Simulation summary

| compound | system | functional | remark | result |
|---|---|---|---|---|
| Hf(NH3)F4/HfN(100) with mixed Hf/N termination | - | rev-vdW-DF2 | this method missed its lab check; the program warned about an electronic state | formation energy relative to Hf(s), HF(g), NH3(g) and H2(g) -10.83 eV |
| CH3C(C)CHC(CH3)CHO adsorbed on Ru(0001) | - | optB88-vdW//rev-vdW-DF2 | the same calculation in rev-vdW-DF2 missed its lab check | E_form (ref. CH4(g), H2O(g), H2(g)) 5.10 eV |
| interstitial O in a non-crystalline In-Ga-Zn mixed oxide (In:Ga:Zn = 2:1:1 by moles of metal) | at a site where it rests at charge 0 as a peroxide ion, with O bonded to Ga at 2.05 Å, In at 2.49 Å, In at 2.60 Å, and O bonded to In at 2.15 Å, In at 2.21 Å, Fermi level at the conduction band minimum, against ½O2 | HSE06 hybrid DFT | a learned potential made the glass; not checked against measurements, and a related check on crystals missed; one site in one model | E_f (q = -2) -0.70 eV |
| BBB/Mo(110) | - | rev-vdW-DF2 | this method missed its lab check | formation energy relative to BH3(g) and H2(g) -3.90 eV |
| SiCl2F on Si-terminated TaSi2(10-12) | - | RPBE//rev-vdW-DF2 | the same calculation in rev-vdW-DF2 missed its lab check | formation energy relative to HF(g), SiH4(g), HCl(g) and H2(g) -2.63 eV |
| MeCp adsorbed on Pt(111) | - | r2SCAN+rVV10//rev-vdW-DF2 | the same calculation in rev-vdW-DF2 missed its lab check | formation energy relative to CH4(g) and H2(g) 4.74 eV |
| molecule of O2 occupying an interstice in an amorphous oxide of In and Zn in the atomic ratio 2:1 | at a site beside a void where it rests at charge 0 as a triplet O2 molecule, with O bonded to no metal, and O bonded to In at 2.56 Å, Fermi level at the conduction band minimum, against O2 gas | DD-PBE0 | a learned potential made the glass; not checked against measurements, and a related check on crystals missed; without dispersion; one site in one model | E_f (q = 0) 1.43 eV; E_f (q = -1) 0.97 eV; E_f (q = -2) 0.22 eV |
| atomic H adsorbed on Ni/Si-terminated NiSi(111) precovered with 1.9 (Cp) per nm² | 1.54 nm² cell | optB88-vdW//rev-vdW-DF2 | the same calculation in rev-vdW-DF2 missed its lab check on clean surfaces | E_f [reference species: H2(g)] -0.66 eV |
| one Cl atom replacing one O atom in amorphous Ga-Zn oxide (Ga:Zn atomic ratio 1:1) | at an O site originally bonded to Ga at 1.83 Å, Ga at 1.84 Å, Zn at 1.98 Å, Fermi level at the conduction band minimum, against ½Cl2 and ½O2 | HSE06 hybrid DFT | a learned potential made the glass; not checked against measurements; one site in one model; the ion has left its site, so it's more like an interstitial near a neutral vacancy | E_f (q = -1) 2.88 eV |
| CH2CHCH2NC adsorbed on Ni-terminated δ-Ni2Si(100) (axes b < a < c) | - | RPBE//rev-vdW-DF2 | the same calculation in rev-vdW-DF2 missed its lab check | E_form (ref. CH4(g), NH3(g), H2(g)) 5.71 eV |
| Zr(CH3)Cp2 adsorbed on Si-terminated ZrSi2(021) (axes c < a < b) | - | optB88-vdW//rev-vdW-DF2 | the same calculation in rev-vdW-DF2 missed its lab check | energy of formation from Zr(s), CH4(g) and H2(g) 8.67 eV |
| TaI2 adsorbed on N-terminated ε-TaN(10-11) | - | RPBE//rev-vdW-DF2 | the same calculation in rev-vdW-DF2 missed its lab check; some starts fell apart, so it may be short-lived | energy of formation from Ta(s), HI(g) and H2(g) -2.73 eV |
| one F atom replacing one O atom in amorphous In-Zn oxide (In:Zn atomic ratio 1:2) | at an O site originally bonded to Zn at 1.88 Å, Zn at 1.92 Å, Zn at 1.94 Å, Zn at 2.12 Å, Fermi level at the conduction band minimum, against ½F2 and ½O2 | HSE06 (relaxed in HSE06) | a learned potential made the glass; not checked against measurements; one site in one model | E_f (q = +1) -1.34 eV; E_f (q = -1) 1.14 eV |
| CH3CH2CH on the Si-terminated C49-TiSi2(021) surface (a < c < b) | - | rev-vdW-DF2 | this method missed its lab check | formation energy relative to CH4(g) and H2(g) 1.81 eV |
| interstitially incorporated N2 molecule in amorphous InGaZnO4 prepared by melt quenching at 270 K/ps | at a site beside a void where it rests at charge 0 as an N2 molecule, with N bonded to no metal, and N bonded to no metal, Fermi level at the conduction band minimum, against N2 gas | r2SCAN meta-GGA | a learned potential made the glass; not checked against measurements; without dispersion; one site in one model | E_f (q = 0) 0.71 eV |
| SiF2CH3 on Si-terminated NiSi2(111) | - | optB88-vdW//rev-vdW-DF2 | the same calculation in rev-vdW-DF2 missed its lab check | formation energy relative to CH4(g), SiH4(g), HF(g) and H2(g) -3.18 eV |
| O vacancy near the interface of monoclinic HfO2 with its (001) face on amorphous SiO2 | 3.4 Å into the monoclinic HfO2 from interface 1, at a site bonded to 3 Hf, Fermi level at the VBM of monoclinic HfO2, against O2 molecules | r2SCAN meta-GGA | one site in one model; not checked against measurements | E_f (q = 0) 6.74 eV; E_f (q = -1) 11.37 eV; E_f (q = -2) 15.76 eV |
| CH3CCHC adsorbed on Ni(111) | - | rev-vdW-DF2 | this method missed its lab check | formation energy relative to CH4(g) and H2(g) 4.13 eV |
| AlH(iPr-amd) adsorbed on Cu(111) | iPr-amd: N,N'-diisopropylacetamidinate | optB88-vdW//rev-vdW-DF2 | the same calculation in rev-vdW-DF2 missed its lab check | formation energy relative to Al(s), CH4(g), NH3(g) and H2(g) 3.98 eV |
| a-InGaZnO (In:Ga:Zn = 2:2:1) with one O atom replaced by N | at an O site originally bonded to Ga at 1.83 Å, Zn at 1.99 Å, In at 2.18 Å, Fermi level at the conduction band minimum, against ½N2 and ½O2 | r2SCAN meta-GGA | a learned potential made the glass; not checked against measurements, and a related check on crystals missed; one site in one model | E_f (q = +1) 5.58 eV; E_f (q = -1) 4.35 eV |
| CHCHCHCHCHO/Co(0001) | - | optB88-vdW//rev-vdW-DF2 | the same calculation in rev-vdW-DF2 missed its lab check | E_form (ref. CH4(g), H2O(g), H2(g)) 4.95 eV |
| amorphous Ga2O3 with one O atom replaced by F | at an O site originally bonded to Ga at 1.79 Å, Ga at 1.86 Å, Ga at 1.98 Å, Fermi level at the conduction band minimum, against ½F2 and ½O2 | HISS | a learned potential made the glass; not checked against measurements; one site in one model | E_f (q = +1) 0.73 eV |
| Mo(cyclo[CCHCHCHCH])Cp adsorbed on Si-terminated tetragonal MoSi2(112) | - | RPBE//rev-vdW-DF2 | the same calculation in rev-vdW-DF2 missed its lab check; some starts fell apart, so it may be short-lived | energy of formation from Mo(s), CH4(g) and H2(g) 12.56 eV |
| interstitial O in amorphous In-Zn-O with an In/Zn atomic ratio of 1/1 | at a site where it rests at charge 0 as a peroxide ion, with O bonded to Zn at 2.08 Å, In at 2.18 Å, and O bonded to Zn at 1.96 Å, In at 2.19 Å, Zn at 2.36 Å, Fermi level at the conduction band minimum, against ½O2 | r2SCAN meta-GGA | a learned potential made the glass; not checked against measurements, and a related check on crystals missed; a single hole may be bound too weakly; one site in one model | E_f (q = -1) 0.25 eV |